Calculated properties

Formula, System, Method, Remark, Shortest Cl–Ta bond length to the surface [Å], Maximum Cl–Ta bond distance to the substrate [Å], Height h above the top non-H atom of the adsorbate-free slab [Å]
clean (110) surface of tantalum, "Cl atom (bonded to 3 Ta of the surface) of reacted HCl (split into Cl (on Ta) and H (on Ta)), areal coverage of 0.81 per square nanometer", r2SCAN+rVV10, other products may be lower, 2.53, 2.70, 1.8